PBEsol+DMFT at 600 K, paramagnetic gives perovskite CdO3V (double counting: following, kelvin: 600) a charge gap of the paramagnetic DMFT solution of 0.0 eV, a ratio of the DMFT effective mass to the band mass of 2.1, a γ per formula unit (DMFT) of 15.7 mJ/(mol K²), a DMFT long-time local moment along one axis in the paramagnetic state, maximum over sites of 0.6 Bohr magnetons and a maximum root-mean-square z component of the instantaneous local moment in DMFT of 1.58 Bohr magnetons.